First-principles data

With ωB97M-V//ωB97X-D3(BJ), we obtain for the gas-phase dissociative electron attachment e⁻ + GaH(AsH3) → Ga(AsH3)⁻ + H (remark: not checked against measurements) a thermochemical threshold energy at 0 K of 2.55 eV.
With B2GP-PLYP-D3(BJ)//ωB97X-D3(BJ), we obtain for the reaction CH₃CF₂CH₃(g) + e⁻ → CH₃CF₂⁺(g) + CH₃⁻(g) + e⁻ (parent molecule: 2,2-difluoropropane) (remark: not checked against measurements) a thermochemical threshold energy at 0 K of 11.75 eV.
Calculations on the electron-induced ion-pair dissociation of gaseous CF₃OCH₃ into the CF₃⁻ anion and a rearranged OCH₃⁺ cation (parent molecule: methyl trifluoromethyl ether) with PBE0-D3(BJ)//ωB97X-D3(BJ) (remark: not checked against measurements) yield a thermochemical threshold energy at 0 K of 10.08 eV.
Calculations on the gas-phase ion-pair formation e⁻ + AlMe(OAc) → AlMe⁺ + OAc⁻ + e⁻ with r2SCAN-D4//ωB97X-D3(BJ) (remark: not checked against measurements) yield a thermochemical threshold energy at 0 K of 8.88 eV.